compound  space group  theory  N(E) within ~0.2 eV of E_F [states/eV per atom]  G_Hill [GPa]  E_Hill [GPa]  elastic tensor component C11 [GPa]  elastic tensor component C12 [GPa]  elastic tensor component C13 [GPa]
CaZr4Zn5  P4/mmm, #123  PBEsol  0.484  41.92  109.3  121.3  78.30  76.62